First-principles data

alpha-germanium, substitutional iridium atom by r²SCAN, against HSE06's band edges → defect donor level below the conduction band edge 0.68 eV, acceptor CTL w.r.t. VBM 0.34 eV, deepest defect energy level (above the VBM or below the CBM, whichever is closer) 0.34 eV
Sn15Ca16SiO48 (P-1) by r²SCANh → computed energy band gap 3.97 eV
palladium silicide (Pd2Si) (I4/mmm) by r²SCAN → incompressibility 175 GPa
Sr3SmRhO6 (R-3c) by DD-r²SCANH (remark: 4f levels left out) → excess of the smallest direct bandgap over the fundamental bandgap at the DD-r2SCANH level 0.06 eV
MgAg2GeTe4 (I-4) by r²SCAN → high-frequency dielectric constant ε∞ (r2SCAN) 9.85
V15NbLu16O64 (I-4m2) by r²SCAN → mean atomic volume 12.8 A^3/atom
CuPt2Sr3(101) (Pnma) by r²SCAN → surface energy σ 0.55 J m-2
Zn3HgSe4 (I-42m) by r²SCAN+rVV10 → magnetic moment 0.00 μB per atom